NiHf8Ge3 (space group P422, #89), +1.5% shear strain between [100] and [001]
functional: PBEsol
mean density of states in a window of roughly ±0.4 eV centred on EF: 0.802 states/eV per atom
strain energy: 1.005 meV per atom
shear stress component: 1.194 GPa

TaGe2 (space group Pnma, #62), on the lattice of MoGe2
functional: HSE06
mean density of states in a window of roughly ±0.4 eV centred on EF: 0.363 states/eV per atom